Crystal  Space group  Case  Theory  Remark  Substitutional energy [eV]
CoGa5U  P4/mmm, tetragonal  nickel substituting for cobalt, 1 in 4  r²SCAN  -  -0.17
Ir2U  Fd-3m, cubic  lanthanum substituting for uranium, 1 in 8  LDA  -  -0.43
NbS2Se6W3  Imm2, orthorhombic  gallium substituting for tungsten (next to 6 Se), 1 in 6  optB88-vdW  doubtful: it includes the strain energy of another functional's geometry  3.34
ordered Mg0.625Zn0.375  P6_3/mcm, hexagonal  nickel substituting for zinc, 1 in 12  r²SCAN  -  -0.05
NSc2TiZn  P2/m, monoclinic  indium substituting for zinc, 1 in 6  mBEEF  doubtful: it includes the strain energy of another functional's geometry  -0.67
As4Ga3In3P2  P1, triclinic  sulfur substituting for arsenic (site 3 of 4), 1 in 8  PET-OMat-S (machine-learned potential)  -  -0.38
CN5Ta5V  P3m1, trigonal  tin substituting for vanadium, 1 in 4  r²SCAN  -  5.56
As3BiGa4  C2, monoclinic  germanium substituting for arsenic (site 1 of 2), 1 in 18  r2SCAN+SOC  doubtful: it includes the strain energy of another functional's geometry  0.69